wurtzite GaN doped with 16.7% Lu on the cation sites, film orientation (0001), 0% biaxial strain, Ga$_{40}$Lu$_{8}$N$_{48}$ simulation cell, one quasi-random structure; DFT-PBEsol (remark: not checked against measurements); a 3.269 Å; c lattice parameter 5.238 Å
perovskite SrZrO3, (001) film at -3% biaxial strain, space group P21/m, pseudocubic axes a ≤ b; DFT (LDA) (remark: not checked against measurements); lattice constant a 3.933 Å; unit-cell dimension b 3.933 Å; unit cell parameter c 4.157 Å; V$_{cell}$/Z 64.32 Å3; average cation–anion–cation bond angle between linked octahedra 153.0 deg; maximum absolute deviation of the lattice angles α, β, γ from 90° 0.2 deg
wurtzite Al$_{0.67}$Sc$_{0.33}$N carrying Ca on the cation sublattice at 8.33% site occupancy and O on the anion sublattice at 8.33% site occupancy, fully relaxed, single Al$_{28}$Sc$_{16}$Ca$_{4}$N$_{44}$O$_{4}$ SQS; DFT (LDA) (remark: not checked against measurements); a 3.296 Å; c lattice parameter 4.944 Å
rock salt-type Ga$_{0.75}$Sc$_{0.25}$N:In (16.7% of cations), fully relaxed, single Ga$_{28}$Sc$_{12}$In$_{8}$N$_{48}$ SQS; DFT (LDA) (remark: not checked against measurements); a 4.332 Å
Sc-substituted polar orthorhombic Hf$_{0.5}$Zr$_{0.5}$O$_{2}$ with Sc on 6.25% of cation sites and 1.56% of the O sites vacant to compensate it, film orientation (001), -3% biaxial strain, Hf$_{15}$Zr$_{15}$Sc$_{2}$O$_{63}$ simulation cell, one quasi-random structure; DFT (r2SCAN) (remark: not checked against measurements); a 5.099 Å; cell length b 4.899 Å; c lattice parameter 5.191 Å
calcium and silicon co-doped GaN, hexagonal BN-like polymorph with planarity enforced, 8.33% and 8.33% of cation sites respectively, fully relaxed, single Ga$_{40}$Ca$_{4}$Si$_{4}$N$_{48}$ SQS; DFT (LDA) (remark: not checked against measurements); a 3.338 Å; c lattice parameter 4.532 Å
(Sc, Nb) co-doped SrTiO$_{3}$ perovskite (1 Sc and 1 Nb on Ti sites per 8 f.u.), minimum-energy configuration among those sampled, fully optimized, P1 symmetry, a ≤ b ≤ c in pseudocubic notation; r²SCAN+rVV10 (remark: not checked against measurements; functionals give different space groups); lattice constant a 3.931 Å; unit-cell dimension b 3.931 Å; unit cell parameter c 3.932 Å; V$_{cell}$/Z 60.76 Å3; average cation–anion–cation bond angle between linked octahedra 168.7 deg; maximum absolute deviation of the lattice angles α, β, γ from 90° 0.2 deg
polar orthorhombic (Pca21) HfO2 with Sc on 12.5% of the cation sites and Ta on 12.5% of the cation sites, stress-free, one quasi-random Hf24Sc4Ta4O64 cell; DFT (r2SCAN) (remark: not checked against measurements); a 5.232 Å; cell length b 5.005 Å; c lattice parameter 5.042 Å
AlN (wurtzite), Ca content 16.7% and Hf content 16.7% of cation sites, film orientation (0001), +2% biaxial strain, Al$_{32}$Ca$_{8}$Hf$_{8}$N$_{48}$ simulation cell, one quasi-random structure; DFT (LDA) (remark: not checked against measurements); a 3.343 Å; c lattice parameter 4.959 Å
polar orthorhombic (Pca21) ZrO2 with Sr on 3.12% of the cation sites and compensating vacancies on 1.56% of the O sites, (001) film at +1% biaxial strain, one quasi-random Zr31SrO63 cell; r²SCAN+rVV10 (remark: not checked against measurements); a 5.334 Å; cell length b 5.117 Å; c lattice parameter 5.075 Å
Sr-substituted polar orthorhombic Hf$_{0.5}$Zr$_{0.5}$O$_{2}$ with Sr on 3.12% of cation sites and 1.56% of the O sites vacant to compensate it, fully relaxed, single Zr$_{16}$Hf$_{15}$SrO$_{63}$ SQS; hybrid DFT (HSE06) (remark: not checked against measurements); a 5.267 Å; cell length b 5.053 Å; c lattice parameter 5.096 Å
GaN:Mg,O (rock salt, Mg cation fraction 8.33%, O anion fraction 8.33%), fully relaxed, single Ga$_{44}$Mg$_{4}$N$_{44}$O$_{4}$ SQS; DFT (LDA) (remark: not checked against measurements); a 4.188 Å